Q: What does r2SCAN give for CaRu₂Se₅ (space group P2₁/m)?
A: The theoretical Eg is 0.00 eV.

Task: estimate the r2SCAN result for YRhCdSi (space group Cmcm) (no spin).
Answer: D_calc 6.98 g/cm^3, cohesion energy 4.64 eV per atom and density of states at the Fermi level 0.467 per eV per atom